Calculated properties

ZnBeTe2 in I-42d was studied in r2SCAN, where its formation energy equals -0.51 eV per atom.